formula; space group; case; functional; remark; vacuum work function [eV]; experimental value
HfTi2Ge2; P4/mbm, #127; (100) facet, t_film = 10.4 Å; optPBE-vdW; -; 4.12; -
NaGeSb; P63mc, #186; (10-10) facet, t_film = 10.4 Å; r²SCAN; -; 3.78; -
Ir2MnTe6; -; (010) thin film, slab thickness of about 8 Å, surface indexed in the ordered cell; r²SCAN; -; 4.83; -
TaMoFe4; -; (10-10) film, about 8 Å thick, with Mn for the outermost Fe; r²SCAN; doubtful; 4.37; -
TaMo2S6; -; neutral missing molybdenum atom (v_Mo) (site 1 of 2) in a sheet, calculated in a cell of 27 atoms; r2SCAN+SOC; -; 6.01; -
PdCuZnAl; F-43m, #216; (110) facet, t_film = 6.3 Å; HSE06; doubtful: the k-mesh, or the interpolation on it, may be too coarse; 4.71; -
IrGeSe; P21, #4; (100) facet, t_film = 11.2 Å; OFR2; doubtful; 4.96; -
ZrTiSnS6; -; antimony dopant on a sulfur site (Sb_S) (site 1 of 2) in a sheet, 1 out of 24; r²SCAN; doubtful; 5.69; -
fcc platinum; -; (311) facet, t_film = 4.7 Å; HSE06; -; 5.94; Pt (Fm-3m): work function = 5.3 eV (in vacuum)
Hf2PSe2; R-3m, #166; two-dimensional structure, 3 ML; r2SCAN+D3(BJ); doubtful; 5.19; -
SnAsSe3; P63mc, #186; two-dimensional structure, 2 ML; HSE06+D3(BJ); -; 5.18; -
La2PtGa; P21/m, #11; (010) facet, t_film = 10.8 Å; r2SCAN+SOC; -; 3.08; -
MgAuZn2; I-4m2, #119; (100) facet, t_film = 12.2 Å; r²SCAN; -; 4.17; -
TaRu3Ge2; P4/mmm, #123; (110) facet, t_film = 8.5 Å; r²SCAN; -; 4.57; -
La2AgCu; -; (110) thin film, thickness ~8 Å, Mg replacing the outermost Ag atoms; PBEsol; -; 3.23; -
CoNi2; -; (001) thin film, thickness ~10 Å, Si replacing the outermost Ni atoms; PBEsol; -; 4.76; -